crystal & symmetry & system & method & formation energy [eV/atom] \\
\hline
GeNi2Si & No. 11 & - & DFT (PBE) & -0.40 \\
MgO2Zn & No. 156 & P3m1 ordering, 33% unlike pairs & DFT (PBE) & -2.08 \\
CoCuSn8 & C222 & - & vdW-DF-cx & -0.01 \\
AlLuO3 & No. 194 & - & r2SCAN meta-GGA & -3.58 \\